Simulation summary

compound & symmetry & system & method & remark & result \\
\hline
zincblende SZn & No. 216 & complex formed by a S vacancy and a Na substitutional on Zn, in the q = +1 charge state & DFT-r2SCAN & - & Bader charge of S (mean over 3 atoms 3.2 Å from the defect's centre) -1.01 e; Bader charge of Zn (mean over 3 atoms 3.4 Å from the defect's centre) 0.89 e; Bader charge of S (mean over 6 atoms 3.9 Å from the defect's centre) -0.94 e; Bader charge of S (mean over 3 atoms 4.6 Å from the defect's centre) -0.93 e \\
Ge & - & S-vacancy complex, at the measured lattice, charge 0, atom: S with 3 Ge at 2.42 Å, part of the defect & DFT-r2SCAN & the ground state's spin is unsure & Bader charge of S (ground state) -0.74 e \\
Si(100)-(2×1), with one Cl on each dimer atom & - & S atom (in F2S, which has no bond to the surface; bonded to 2 F) of reacted SF4 (split into F2S (with no bond to the surface) and 2 × F (on Si)), coverage 0.85 per nm² & r2SCAN on r2SCAN+rVV10 geometries & other products may be lower & Bader charge of S (ground state) 1.29 e \\
beta-Ga2O3 & C2/m & Mg on Ga's site next to S on O's site, charge +3, on the O site with 3 Ga at 1.84 to 1.94 Å and the Ga site with 6 O at 1.94 to 2.07 Å, atom: S with 2 O at 1.60 to 1.61 Å, 1 Ga at 2.37 Å and 1 Mg at 2.50 Å, part of the defect & DFT-r2SCAN & - & Bader charge of S (ground state) 1.12 e \\
Al₃Nb & No. 139 & S bound to the Nb vacancy, S coordinated by 8 Al & DFT-r2SCAN & - & Bader charge of S -2.10 e; Bader volume of S 23.3 Å³ \\
TiAl3 & I4/mmm & S trapped at a vacancy of Al, the lowest of the inequivalent Al sites, S next to 4 Ti and 8 Al & DFT-r2SCAN & - & Bader charge of S -1.46 e; Bader volume of S 19.8 Å³ \\
monoclinic HfO₂ & No. 14 & complex formed by interstitial Cu and a S substitutional on O, charge +1, on the O site with 3 Hf at 2.04 to 2.14 Å, atom: S with 1 Cu at 2.20 Å, 5 Hf at 2.41 to 3.16 Å and 5 O at 2.66 to 2.85 Å, part of the defect & DFT-r2SCAN & - & Bader charge of S (ground state) -1.04 e \\
tungstenite (S₂W) & No. 194 & complex formed by a W vacancy and a Ta substitutional on W, 2H stacking, cell parameters taken from experiment, defect charge -1 & DFT-r2SCAN & - & Bader charge of S (mean over 2 atoms 1.9 Å from the defect's centre) -0.69 e; Bader charge of W (one atom 2.7 Å from the defect's centre) 1.43 e; Bader charge of S (mean over 2 atoms 2.9 Å from the defect's centre, the lower in value of 2 sorts there) -0.74 e; Bader charge of S (mean over 2 atoms 2.9 Å from the defect's centre, the higher in value of 2 sorts there) -0.61 e; Bader charge of S (one atom 3.6 Å from the defect's centre) -0.60 e; Bader charge of S (mean over 2 atoms 3.7 Å from the defect's centre, the lower in value of 2 sorts there) -0.74 e \\